Computed values

compound, symmetry, case, method, remark, result
Cs2GeBr4ClI, I4mm, -, r2SCAN meta-GGA, -, bulk modulus B0 11 GPa
BiGaSnTe (bismuth gallium tin telluride), "R3m, #160", "neutral gallium-on-bismuth antisite defect (Ga_Bi), relative to the pure elements, supercell of 28 atoms", rMS-RPBEl, doubtful: it includes the strain energy of another functional's geometry, defect formation enthalpy ΔHf 0.52 eV
HfN (hafnium nitride), "P63/mmc, #194", "(10-10) face, 13.5-Å-thick slab", r2SCAN meta-GGA, -, avg. NN distance rNN 2.232 Å; film thickness (nucleus to nucleus) 12.27 Å; separation of the closest pair of atoms 2.177 Å
Pd9Ni2Te, P4/mmm, "neutral Pd vacancy (site 4 of 4), 24-atom cell", HSE12, -, max. atomic spin moment ms 1.678 μ_B
GaAl2AsSb2, P3m1, "Zn substituting for Al (site 1 of 4), 1 in 16", r²SCAN+rVV10, -, energy of substitution 0.80 eV
Cs2TiP2 (cesium titanium phosphide), "Ibam, #72", "substitutional niobium on the titanium site (Nb_Ti), 1/6 substitution", DFT-LDA, -, total spin magnetic moment of the cell 0.995 μ_B; max. atomic spin moment ms 0.270 μ_B
Cs2AgCoI4Cl2, C2/m, -, HSE06 hybrid DFT, -, ΔHf -1.04 eV per atom
KNaLi4Ag2I8, "Cm, #8", -, DFT (PBEsol), -, polycrystalline longitudinal sound velocity 2.225 km/s; transverse wave speed cT in a polycrystalline solid 0.792 km/s; Debye characteristic temperature from elastic data 81.10 K
ZrFeCo4, F-43m, "neutral Fe-on-Co antisite, 24-atom cell", r²SCAN+rVV10, -, density of states N(E) averaged over approximately EF ± 0.4 eV 0.894 states/eV per atom; spin polarization around the Fermi energy -56.76 %; total spin magnetic moment of the cell 35.2 μ_B; max. atomic spin moment ms 3.091 μ_B
Ca2Pd5PtAl4, Cmmm, -, DFT-LDA, doubtful, density of states N(E) averaged over approximately EF ± 0.4 eV 0.266 states/eV per atom
Ti3Ni5, P4/mmm, -, r2SCAN meta-GGA, -, calculated energy band gap 0.00 eV
Cs2PbCl6 (cesium lead chloride), "P-3, #147", "neutral interstitial oxygen atom (O_i), supercell size: 27 atoms", r2SCAN meta-GGA, -, largest atomic shift in the host crystal 0.815 Å
GeS, "Amm2, #38", "substitutional antimony on the germanium site (Sb_Ge) (4-fold site), 1/12 substitution", DFT-LDA, -, density of states N(E) averaged over approximately EF ± 0.4 eV 0.161 states/eV per atom
Mo3RuGe4, R3, -, EV93, -, calculated energy band gap 0.00 eV
La3Ti4O12, Amm2, "neutral La vacancy (site 1 of 3), 38-atom cell", DFT (PBEsol), -, density of states N(E) averaged over approximately EF ± 0.4 eV 0.408 states/eV per atom
URuSi (uranium ruthenium silicide), "Pnma, #62", "substitutional yttrium on the uranium site (Y_U), 1/8 substitution", DFT (PBEsol), "doubtful: the cells may be in different spin or electronic states, so their differences needn't come from the stated change", lattice constant a 7.316 Å; unit cell dimension b 4.080 Å; c 6.648 Å; average of the 13 shortest interatomic distances from the doping site 3.035 Å; relative variation of the volume per atom 2.041 %